1. Ti5Mn4Cu in P4/mmm, (110) surface, 8.4 Å film: PBEsol mean distance to the closest neighbouring atom 2.466 Å, slab thickness d between the centres of the outermost atoms 6.374 Å, shortest interatomic distance d_min 2.393 Å
2. Cs2Na4CuAgO4 in Cmmm: PBEsol+U (remark: doubtful: it includes the strain energy of another functional's geometry) formation energy referenced to the I4/mmm phases of CsNa2CuO2 and CsNa2AgO2 3.567 meV/atom
3. PdAu5InSb in Amm2, #38: MACE-MPA-0 (machine-learned potential) average volume per atom 19.0 Å^3/atom
4. SrZn5 in P6/mmm, In substituting for Zn (6-fold site), 1 in 30: r2SCAN unit cell dimension a 5.504 Å, c lattice constant 4.234 Å, avg. dopant–NN distance (6 neighbors) 2.744 Å, relative change in volume per atom 1.738 %
5. Nb3Mo5 in Im-3m, Sn substituting for Nb, 1 in 12: r2SCAN DOS within ~0.4 eV of EF 0.648 states/eV per atom
6. Sc3Ru3BP2 in P-62m, (10-10) surface, 11.3 Å film: r2SCAN work function 3.65 eV
7. Mo2Si3C5 in Cm, #8, neutral vacant Mo site (VMo), 30-atom cell, from the pure elements: GAM (remark: doubtful: it includes the strain energy of another functional's geometry) defect formation energy 1.11 eV
8. Sc3NiZn2 in P4/mmm, (101) surface, 12.3 Å film: HISS (remark: doubtful: it includes the strain energy of another functional's geometry) surface energy per unit area 1.57 J/m2